Calculated properties

HSE06 run on CrNbO4 (space group I-4m2), (100) surface, 5.8 Å film finished: maximum atom-resolved spin moment = 2.851 μB